formula & space group & case & method & remark & result \\
\hline
MoN & Pnma & Nb migration by the vacancy mechanism, on Mo's site, paired with a vacancy of Mo, axes b < c < a & optB86b-vdW on r²SCAN geometries & not checked against measurements; the perfect host can distort, which makes this less sure & solute–vacancy binding energy (positive = attractive) 0.17 eV \\
BF3 on the bare (111) surface of bixbyite In2O3 & - & coverage 0.56 per nm², intact & r²SCAN+rVV10 & - & E_def(surface) 0.35 eV; distortion energy of the adsorbate, E_dist,ads 2.32 eV; interaction energy of the deformed adsorbate and surface -4.75 eV; nonlocal dispersion contribution to the adsorption energy -0.22 eV; ZPE change on adsorption 0.02 eV; highest-frequency harmonic mode of the adsorbate 1250 cm⁻¹ \\
HfZrO4 & Pc & W on Hf's site next to a vacancy of O, polar orthorhombic phase, Hf and Zr in alternate (001) planes, charge -1, spin 1/2, on the O site with 1 Hf and 2 Zr at a mean 2.11 Å, about C1 symmetry, nucleus: Zr with 6 O at 2.15 to 2.40 Å and 1 W at 2.81 Å, 2.81 Å from the atom with the most spin & hybrid DFT (HSE06) & hardly checked against measurements for such a metal; this charge is never the stable one; the ground state is unsure; the isotropic part is numerically unsure by about 3 MHz; the isotropic part lacks core polarization & ⁹¹Zr isotropic hyperfine coupling constant 20.0 MHz \\
scission of surface-bound CCHCH2CCCHCHC into surface-bound CCH2CHC and CCHCHC on Rh(211) predosed with O to 5.6 atoms/nm² & - & 1.07 nm² cell & optB88-vdW//rev-vdW-DF2 & the same calculation in rev-vdW-DF2 missed its lab check on clean surfaces' barriers; the layer rearranges into a higher form than its reference, and a lower one may exist; the barrier may be too high, as the path starts above the reactants' lowest state; the saddle has no imaginary mode on a rigid slab; the surface itself rearranges; the search may have missed a lower arrangement of the layer & reverse activation barrier from the separately adsorbed products 1.42 eV \\
a-Ga-Zn-O (cation ratio Ga:Zn = 1:5) & - & O atom (neighbours Zn at 1.90 Å (which has 3 O), Zn at 1.93 Å (3 O), Zn at 1.95 Å (5 O), Zn at 2.04 Å (5 O)), defect-free, quenched sample 2, 1 eV broadening, energy scale calibrated to ZnO's measured peak & r²SCAN with a full core hole & such values missed their lab check; a learned potential made the glass & O K-edge absorption threshold (taken at a cross-section of 0.25 Mb) 532.04 eV; centre of gravity of the oxygen K-edge X-ray absorption spectrum over 528–548 eV 538.74 eV; O K-edge XANES peak energy (peak 1 of 4) 533.2 eV; O K-edge absorption peak energy (2nd of 4 peaks) 536.4 eV; O K-edge photoabsorption peak location (no. 3 of 4) 541.5 eV; oxygen K-edge absorption peak energy (4th of 4 peaks) 545.5 eV \\
amorphous SiO2 on amorphous InGaZnO4 & - & Ga atom (bonded to 4 O at 1.82 to 1.95 Å; 3.2 Å from the defect's centre; 3.3 Å into the amorphous InGaZnO4 from the interface) at an O vacancy with 2 N in place of 2 O beside it (charge +2; 1.1 Å into the amorphous InGaZnO4 from the interface) in a stack & r²SCAN ΔSCF on HSE06 geometries & atoms' shifts narrowly missed their lab check; one small model of the interface; includes a wider rearrangement of the stack; an unsure alignment & Ga 2p core-level shift (CLS) referenced to the same atom in the defect-free cell 0.80 eV \\
bare θ-TaN(0001), ending in Ta & - & ordered monolayer of the amine C10H6F17N (R-NH2 → RNH2*, R = 1H,1H,2H,2H-perfluorodecyl), 3.36 molecules per nm², 1 per cell & rev-vdW-DF2 & not checked against measurements; the uncoated surface has a lower, rebuilt form & SAM formation energy per molecule vs the unfunctionalized surface and gas-phase precursor (negative if exothermic) -1.93 eV; reaction energy per unit area relative to the uncoated surface and gas-phase molecules (negative = favorable) -6.5 eV/nm² \\
amorphous In-Ga-Zn-O (In:Ga:Zn = 3:2:1) & - & In atom (bonded to 6 O; 3.87 Å from the defect) at interstitial H (charge -1; as a hydroxyl; nearest metals Ga at 2.4 Å, In at 2.8 Å, In at 3.0 Å, In at 3.2 Å and Ga at 3.2 Å) & DFT (r2SCAN) & such values missed their lab check, which had only other elements; a learned potential made the glass; it may ionize in a larger cell; metals trap two of the electrons, and in HSE06 such forms are almost never as stable as charge +1; includes a lasting rearrangement of the glass & ¹¹⁵In nuclear quadrupole coupling constant (C_Q) 189 MHz; asymmetry parameter η of the electric field gradient tensor 0.22 \\
surface-fluorinated monoclinic HfO2(-111) (F areal density 18.3 nm⁻²) & - & recoil ejection of HfF5 from the surface, kick along the outward normal to the group HfF5 as a whole with ligands that it shared with its neighbours, which has 3 Hf-O and 7 F-Hf bonds to the surface and whose Hf lies 1.78 Å below the highest atom, 1.31 nm² cell at 0 K, one trajectory after a recoil of 11.4 eV & r²SCAN molecular dynamics & may be off, as the trajectory didn't conserve energy well & increase in potential energy at t = 312.92 fs 7.14 eV; increase in potential energy at t = 399.1 fs 7.10 eV; increase in potential energy at t = 477.1 fs 7.32 eV; increase in potential energy at t = 558.1 fs 7.34 eV \\
Y/Zn(0001) (single adatom) & - & - & transition-state theory on r²SCAN+rVV10 & this method missed its lab check on barriers & rate constant k_hop(25 °C) per path, easiest direction 3800 s⁻¹; rate constant k_hop(100 °C) per path, easiest direction 250000 s⁻¹; rate constant k_hop(250 °C) per path, easiest direction 3e+07 s⁻¹; rate constant k_hop(400 °C) per path, easiest direction 4.2e+08 s⁻¹ \\
SiCl3CH3 on a NiSi(010) surface terminated by both Ni and Si atoms (indexed with b < a < c) & - & - & detailed balance with unit sticking on rev-vdW-DF2 & this method missed its lab check on binding energies & log10 of the desorption rate constant in s⁻¹ at 200 °C 12.1; log10 of the desorption rate constant in s⁻¹ at 300 °C 12.7; log10 of the desorption rate constant in s⁻¹ at 400 °C 13.1 \\
N_C–H complex near the interface between SiO2 and the polar faces of 4H-SiC & - & 3.9 Å into the 4H-SiC from interface 1, the Si face, (0001), of 4H-SiC against SiO2 & hybrid DFT (HSE06) & one site in one model; this method missed its lab check & isotropic part of the 29Si hyperfine tensor at the atom with the largest spin, charge state +1 -204.7 MHz \\